Mg₃ZnSe₄ [R-3m, No. 166] by PET-OMat-S (machine-learned potential) → volume per atom 21 Å³/atom
CsBrF₂ [R-3m, No. 166] by PBEsol → static dielectric constant ε0 6
PbCO₂Cl [C2/m, No. 12], -1% biaxial strain in the (010) plane by vdW-DF-C09 → theoretical E_gap 2.6 eV
LuGa₂Ge₂ [I4/mmm, No. 139] by r2SCAN → volumetric mass density 7.659 g cm⁻³, mean nearest-neighbour (NN) spacing 2.627 Å, a-axis length 4.790 Å, unit cell dimension c 8.687 Å, mean distance between the lutetium site and the 18 closest atoms 3.384 Å
Ti3CuAl2 [Pm] by LDA → theoretical E_gap 0.0 eV
CaCdF₄ [I4₁/amd, No. 141] by PBEsol → formation energy -3.1 eV per atom
Pd₂SiGeS₆ [Cm, No. 8] by HSE06 → theoretical E_gap 2.3 eV
InGa₅PSb₅ [P3m1, No. 156] by PET-MAD-S 1.6 (machine-learned potential) → volume per atom 28 Å³/atom
ScAl₃AsS₃ [Immm, No. 71] by PBEsol → volume per atom 18 Å³/atom
InFeB₂O₆ [R-3, No. 148] by ωB97X (remark: not the ground state) → maximum spin magnetic moment on a single atom 4.295 μB
LaAl₂Sb [P4/mmm, No. 123] by HSE06 (remark: without LO-TO splitting) → highest Γ-point phonon frequency 231 1/cm
In4NP3 [R3m], +3% biaxial strain in the (0001) plane, other dimensions held by PET-OMAD-S (machine-learned potential) → elastic strain energy 20.11 meV/atom, ⟨σ∥⟩ (tension positive) 4.394 GPa
PdPt₂Al₃ [P4/mmm, No. 123] by PBEsol → formation energy -0.9 eV per atom
ZrNi6Si4 [P-6m2] by PBEsol → C33 328.7 GPa, C44 102.1 GPa, Hill-averaged Poisson ratio 0.315, vL (polycrystal) 6.772 km/s, transverse acoustic velocity vT in polycrystalline form 3.522 km/s, elastic Debye temperature θD 513.2 K
NiTe [R-3m, No. 166] by r2SCAN+rVV10 (remark: without LO-TO splitting) → highest Γ-point phonon frequency 248 1/cm
chalcopyrite ZnSiP2 [I-42d], -0.8% uniaxial strain along [100] by r2SCAN → volume per atom 19 Å³/atom